First-principles data

We ran HSE06 on Ga at the Mg position complexed with an O vacancy (Ga_{Mg}–V_{O}) in MgO (magnesium monoxide) [Fm-3m] (charge 0, spin 1/2, about C4v symmetry, nucleus: Mg with 5 O at 2.06 to 2.11 Å, 4.03 Å from the atom with the most spin) (remark: the isotropic part lacks core polarization) and found that its isotropic part of the ²⁵Mg hyperfine tensor is -43.0 MHz and its b(²⁵Mg) = (A∥ − a)/2 is -2.51 MHz.
We ran PBEsol on HSE06 geometries on Mg at the Si position complexed with a Si antisite on the C site (Mg_{Si}–Si_{C}) in 4H-carborundum (4H polytype, charge -1, spin 1/2, on the quasi-cubic site of C and the quasi-cubic site of Si, about C3v symmetry, nucleus: Mg with 4 C at 2.03 to 2.41 Å and 4 Si at 2.40 to 2.64 Å, part of the defect, 2.4 Å from the atom with the most spin) (remark: the isotropic part lacks core polarization) and found that its isotropic part of the ²⁵Mg hyperfine tensor is -0.08 MHz and its b(²⁵Mg) = (A∥ − a)/2 is -2.17 MHz.